Computed values

When GeLi2S4Zn (α, orthorhombic) is measured, the density is 2.922 g/cm³ (calculated from X-ray cell). r2SCAN predicts that monoclinic GeLi2S4Zn [Pc] has an energy above hull of 0.0 meV/atom, a cohesive energy of 3.58 eV/atom and a density of 2.90 g/cm³. r²SCAN+U gives monoclinic Ba2LaO6W [C2/m] a highest phonon frequency of 781 cm-1, a mean phonon frequency of 261 cm-1, a Debye temperature of the mean phonon frequency of 501 K, a widest phonon gap of 63 cm-1, a zero point energy of 48.6 meV/atom and an isochoric specific heat at 298 K of 0.305 J/(g K). r2SCAN predicts that SrGaS3 [P-1] has a rms displacement at 298 K (S, a) of 0.130 Å, a rms displacement at 298 K (S, b) of 0.120 Å and a rms displacement at 298 K (S, c) of 0.125 Å. r²SCAN+U gives inverse spinel copper(II) ferrite [Imma] a rms displacement along one axis at 298 K (Cu) of 0.073 Å, a rms displacement along one axis at 298 K (Fe) of 0.068 Å and a rms displacement along one axis at 298 K (O) of 0.076 Å. r2SCAN predicts that orthorhombic O4PdY2 [Pbca] has a vibrational free energy (50 K) of 60 meV/atom, a vibrational free energy (100 K) of 58 meV/atom, a vibrational free energy (200 K) of 48 meV/atom, a vibrational free energy (298 K) of 31 meV/atom, a vibrational free energy (600 K) of -61 meV/atom and a vibrational free energy (1000 K) of -238 meV/atom. r²SCAN + spin-orbit coupling predicts that conduction-band electrons in orthorhombic potassium pentasulfide (K2S5) [P212121] has a Seebeck coefficient at 600 K (doping 1e+18 per cm³) of -681 μV/K, a Seebeck coefficient at 600 K (doping 1e+19 per cm³) of -483 μV/K, a Seebeck coefficient at 600 K (doping 1e+20 per cm³) of -287 μV/K and a Seebeck coefficient at 600 K (doping 1e+21 per cm³) of -103 μV/K. r2SCAN gives monoclinic CNbTi2 [C2/m] an electron phonon coupling lambda of 0.66, a three lowest branches share of lambda of 70 %, a superconducting temperature of 3.7 K, a superconducting temperature anisotropic of 4.6 K, a superconducting temperature by McMillan's formula of 4.3 K and a superconducting temperature by Allen and Dynes formula of 4.4 K. r²SCAN+rVV10 and r²SCAN gives tetragonal Ba4P2Pd [I-42d] a largest shear thickness coupling k2 of 0.2 %, a largest clamped film e31f of 0.28 C/m² and a largest harvesting figure of 0.29 GPa.